Simulation summary

Fe3O4 (Fd-3m) / LDA / net magnetic moment μ: 0.86 μ_B/atom; vs experiment: saturation moment per atom = 0.6 μB (spinel)